Simulation summary

At the transition-state theory on ωB97M-V//PBE0-D3(BJ) level, the gas-phase reaction SnH3(OiPr) → SnH3(OH) + propene (remark: not checked against measurements) shows a log10 of the high-pressure-limit rate constant in s⁻¹ at 200 °C of -14.4, a log10 of the high-pressure-limit rate constant in s⁻¹ at 300 °C of -9.4 and a log10 of the high-pressure-limit rate constant in s⁻¹ at 400 °C of -6.0.
According to transition-state theory on ωB97M(2)//PBE0-D3(BJ), the gas-phase reaction InMe2(NHiPr) → InMe2(NH2) + propene (remark: not checked against measurements) has a log10 of the high-pressure-limit rate constant in s⁻¹ at 200 °C of -17.2, a log10 of the high-pressure-limit rate constant in s⁻¹ at 300 °C of -11.8 and a log10 of the high-pressure-limit rate constant in s⁻¹ at 400 °C of -8.0.
At the transition-state theory on ωB97M(2)//PBE0-D3(BJ) level, the gas-phase reaction Sn(nPr)Cl3 → SnHCl3 + propene (remark: not checked against measurements) shows a log10 of the high-pressure-limit rate constant in s⁻¹ at 200 °C of -19.7, a log10 of the high-pressure-limit rate constant in s⁻¹ at 300 °C of -13.9 and a log10 of the high-pressure-limit rate constant in s⁻¹ at 400 °C of -9.8.
According to transition-state theory on ωB97M-V//PBE0-D3(BJ), the gas-phase reaction SiH2(NEt2)2 → SiH3(NEt2) + EtN=CHMe (remark: not checked against measurements) has a log10 of the high-pressure-limit rate constant in s⁻¹ at 200 °C of -20.2, a log10 of the high-pressure-limit rate constant in s⁻¹ at 300 °C of -14.4 and a log10 of the high-pressure-limit rate constant in s⁻¹ at 400 °C of -10.3.
According to transition-state theory on PBE0-D3(BJ), the gas-phase reaction In(iPr)Cl2 → InHCl2 + propene (remark: not checked against measurements) has a log10 of the high-pressure-limit rate constant in s⁻¹ at 200 °C of -9.9, a log10 of the high-pressure-limit rate constant in s⁻¹ at 300 °C of -5.8 and a log10 of the high-pressure-limit rate constant in s⁻¹ at 400 °C of -3.0.
At the transition-state theory on r2SCAN-D4//PBE0-D3(BJ) level, the gas-phase reaction BiEt3 → BiHEt2 + C2H4 (remark: not checked against measurements) shows a log10 of the high-pressure-limit rate constant in s⁻¹ at 200 °C of -8.8, a log10 of the high-pressure-limit rate constant in s⁻¹ at 300 °C of -4.8 and a log10 of the high-pressure-limit rate constant in s⁻¹ at 400 °C of -2.0.
According to transition-state theory on ωB97M(2)//PBE0-D3(BJ), the gas-phase reaction BMe2(tBu) → BHMe2 + Me2C=CH2 (remark: not checked against measurements) has a log10 of the high-pressure-limit rate constant in s⁻¹ at 200 °C of -3.7, a log10 of the high-pressure-limit rate constant in s⁻¹ at 300 °C of -1.0 and a log10 of the high-pressure-limit rate constant in s⁻¹ at 400 °C of 0.9.
According to transition-state theory on CCSD(T)//PBE0-D3(BJ), the gas-phase reaction GaH2(iPr) → GaH + C3H8 (remark: not checked against measurements) has a log10 of the high-pressure-limit rate constant in s⁻¹ at 200 °C of -10.9, a log10 of the high-pressure-limit rate constant in s⁻¹ at 300 °C of -6.7 and a log10 of the high-pressure-limit rate constant in s⁻¹ at 400 °C of -3.7.
According to transition-state theory on ωB97M-V//PBE0-D3(BJ), the gas-phase reaction SiMe3(NHMe) → SiHMe3 + HN=CH2 (remark: not checked against measurements) has a log10 of the high-pressure-limit rate constant in s⁻¹ at 200 °C of -25.3, a log10 of the high-pressure-limit rate constant in s⁻¹ at 300 °C of -18.7 and a log10 of the high-pressure-limit rate constant in s⁻¹ at 400 °C of -14.1.
According to transition-state theory on CCSD(T)//PBE0-D3(BJ), the gas-phase reaction Ti(tBu)(NMe2)3 → TiH(NMe2)3 + Me2C=CH2 (remark: not checked against measurements) has a log10 of the high-pressure-limit rate constant in s⁻¹ at 200 °C of -4.1, a log10 of the high-pressure-limit rate constant in s⁻¹ at 300 °C of -1.1 and a log10 of the high-pressure-limit rate constant in s⁻¹ at 400 °C of 1.0.
According to transition-state theory on CCSD(T)//PBE0-D3(BJ), the gas-phase reaction GaMe2(NEt2) → GaHMe2 + EtN=CHMe (remark: not checked against measurements) has a log10 of the high-pressure-limit rate constant in s⁻¹ at 200 °C of -3.9, a log10 of the high-pressure-limit rate constant in s⁻¹ at 300 °C of -0.9 and a log10 of the high-pressure-limit rate constant in s⁻¹ at 400 °C of 1.3.
According to transition-state theory on r2SCAN-D4//PBE0-D3(BJ), the gas-phase reaction InMe2(NEt2) → InMe2(NHEt) + C2H4 (remark: not checked against measurements) has a log10 of the high-pressure-limit rate constant in s⁻¹ at 200 °C of -13.8, a log10 of the high-pressure-limit rate constant in s⁻¹ at 300 °C of -9.0 and a log10 of the high-pressure-limit rate constant in s⁻¹ at 400 °C of -5.6.